DFT results

Task: estimate the r2SCAN result for the Cl_{O}–N_{O} center in corundum (Al2O3) (charge 0, C1 symmetry, atom: the defect's N, with 4 Al as neighbours).
Answer: on-site force constant (stiffest axis, with all other atoms held) 36.9 eV/Å², on-site force constant (middle axis, with all other atoms held) 28.4 eV/Å² and on-site force constant (softest axis, with all other atoms held) 16.7 eV/Å²

Q: What does rev-vdW-DF2 give for the H-transfer step from adsorbed NHN to the Ru(10-15) surface, NHN* → N2* + H* (remark: this method missed its lab check)?
A: The activation barrier from the adsorbed reactant is 1.07 eV.

Task: estimate the r²SCAN+rVV10 result for a full inhibitor layer of (dimethylamino)trimethylsilane (bound by SiMe3(NMe2) + H* → SiC3H9* + C2H7N) on hydroxylated rutile SnO2(110), with 4.7 terminal OH and 4.7 bridging OH per nm² (lateral cell area 1.29 nm², 2.3 molecules per square nanometre) (remark: this method missed its lab check on layers' densities and losses; this layer may not form).
Answer: mean reaction energy per molecule -0.86 eV and reaction energy of putting back the most weakly held molecule -0.92 eV

Task: estimate the HSE06 ΔSCF result for an O atom (bonded to 2 Si at 1.62 Å with an angle of 152°; 3.3 Å from the defect's centre; 1.0 Å into the amorphous SiO2 from the Si/SiO2 interface at the channel's upper face) at a Si dangling bond (backed by three Si) (charge +1; 1.0 Å into the Si from the Si/SiO2 interface at the channel's upper face) in a stack of Al-doped HfO2/SiO2 on Si(001) (remark: atoms' shifts narrowly missed their lab check; one small model of the interface).
Answer: core-level O 1s binding-energy shift (relative to the same atom without the defect) 0.31 eV

Q: What does r²SCAN on r²SCAN+rVV10 geometries give for the reaction As-As + H2O → As-OH + H-As of one molecule with one As-As bond in glassy As2Se3 (at one 2.48 Å bond picked as typical, with the attacked As bonded to 2 Se and 1 As, and the leaving As to 2 Se and 1 As at angles of 87° and 88° to the bond) (remark: the same calculation in r2SCAN+rVV10 missed its lab check on reaction energies; a learned potential made the glass)?
A: The reaction energy (from the free gas and the empty glass, negative if favourable) is 1.10 eV.

Task: estimate the HISS result for O interstitial in amorphous InGaZnO4 (at a site where it rests at charge 0 as a peroxide ion, with O bonded to Ga at 2.04 Å, Zn at 2.16 Å, In at 2.27 Å, and O bonded to Ga at 2.06 Å, Ga at 2.15 Å, In at 2.42 Å, Fermi level at the conduction band minimum, against ½O2) (remark: a learned potential made the glass; not checked against measurements, and a related check on crystals missed; a single hole may be bound too weakly; one site in one model).
Answer: formation energy (charge -1) 0.01 eV

Task: estimate the B2GP-PLYP-D3(BJ)//ωB97X-D3(BJ) result for the gas-phase dissociative electron attachment e⁻ + ReO(OMe) → Re(OMe) + O⁻ (remark: not checked against measurements).
Answer: thermochemical threshold energy at 0 K 5.87 eV

Task: estimate the r²SCAN-D4/SMD//B3LYP-D4 with no outer waters result for the aqueous equilibrium [Si(OH)4] + C9H7NO ⇌ [Si(C9H6NO)(OH)3] + H2O (ligand, in any protonation state: 8-hydroxyquinolinate) (remark: not checked against measurements, and ωB97M-V/SMD's mean absolute error on binding constants is 8.1 log units).
Answer: log10 of the equilibrium constant at 25 °C -3.5

Task: estimate the r²SCAN on HSE06 geometries result for a N_{Ga} center in GaN (charge -1, spin 1/2, about Cs symmetry, nucleus: N with 2 N at 1.46 Å, part of the defect and with the most spin).
Answer: quadrupole coupling eQVzz/h of ¹⁴N 4.52 MHz and net spin on the atom (in its Voronoi cell) 0.668 electrons

Q: What does optB88-vdW on rev-vdW-DF2 geometries give for an ordered monolayer of the amine C10H6F17N (R-NH2 → RNH2*, R = 1H,1H,2H,2H-perfluorodecyl) on bare W(110) (2.36 molecules per nm², 1 per cell) (remark: not checked against measurements)?
A: The reaction energy per molecule (from the uncoated surface and the gas, negative if favourable) is -2.37 eV.

Task: estimate the B2GP-PLYP-D3(BJ)//ωB97X-D3(BJ) result for the gas-phase DI process e⁻ + FeBr2(CO)2 → 2e⁻ + FeBr2(CO)⁺ + CO (remark: not checked against measurements).
Answer: thermochemical threshold energy at 0 K 9.78 eV

Task: estimate the RPBE on rescaled rev-vdW-DF2 geometries result for Ru in place of one Co atom 0.7 Å below the Si-terminated CoSi2(111) surface (remark: the same calculation in rev-vdW-DF2 missed its lab check on pure metals; the thin clean slab is slightly more stable with its upper planes slid).
Answer: substitution energy (Ru taken from solid Ru, Co returned to ferromagnetic solid Co) 0.36 eV